Computed values

compound  space group  case  functional  remark  result  measured
A15 Ti3Au  -  Ir replacing Au (Ir_Au), 1 out of 8  DFT (r2SCAN)  -  D(E) averaged from about 0.4 eV below to about 0.4 eV above EF 1.047 states/eV per atom  -
YZr2Pd9  P4/mmm  neutral Pd vacancy (V_Pd) (site 2 of 4), periodic cell with 24 atoms  r2SCAN+rVV10+SOC  -  D(E) averaged from about 0.4 eV below to about 0.4 eV above EF 0.137 states/eV per atom  -
Y3Sc2In3N8  C2/m  neutral In vacancy (site 1 of 2), 32-atom cell  DFT (PBEsol)  doubtful: the moment doesn't fit the electron count, so bands are partly filled on this k-mesh  calculated maximum bandgap in the neighbourhood of the Fermi energy 1.423 eV; calculated energy gap between occupied and unoccupied states 0.000 eV  -
Au8Sb  -  thin (110)-oriented layer, ~13 Å thick, outermost Au replaced by Cu  EV93  -  electron work function 3.70 eV  -
La2IrAu3Al4  P-4m2  neutral Al antisite on the Au site (Al_Au) (5-fold site), 30-atom host supercell, chemical potentials taken from the elemental phases  PET-MAD-S 1.6 (machine-learned potential)  -  energy of formation 1.06 eV  -
AlB2-type TaB2  P6/mmm  -  hybrid DFT (HSE06)  -  D(E) averaged from about 0.4 eV below to about 0.4 eV above EF 0.288 states/eV per atom  -
Pt3Pd13  Amm2  neutral Pd vacancy (site 6 of 7), 32-atom cell, Pt-rich  hybrid DFT (HSE06)  doubtful: it includes the strain energy of another functional's geometry  energy of formation 1.02 eV  -
Co3Cu3Te8  R-3m  neutral Co vacancy (V_Co), 28-atom host supercell, chemical potentials taken from the elemental phases  DFT (LDA)  doubtful: it includes the strain energy of another functional's geometry  energy of formation 1.10 eV  -
chalcopyrite AgGaSe2  I-42d  Au replacing Ga (Au_Ga), 1 out of 8  hybrid DFT (HSE06)  -  calculated maximum bandgap in the neighbourhood of the Fermi energy 1.037 eV; calculated energy gap between occupied and unoccupied states 0.000 eV; largest local spin magnetic moment μ_spin 0.000 μ_B  undoped AgGaSe2 (I-42d): band gap = 1.83 eV
ZrMoSi  Fmmm  -  AM05  -  D(E) averaged from about 0.4 eV below to about 0.4 eV above EF 0.596 states/eV per atom  -
Ca3Mg2Al  -  (110) film, about 11 Å thick, with La for the outermost Ca  hybrid DFT (HSE06)  -  calculated VBM–CBM gap 0.00 eV  -
Ta8Pd  -  thin (100)-oriented layer, roughly 10 angstroms thick  DFT (PBEsol)  -  D(E) averaged from about 0.2 eV below to about 0.2 eV above EF 1.093 states/eV per atom  -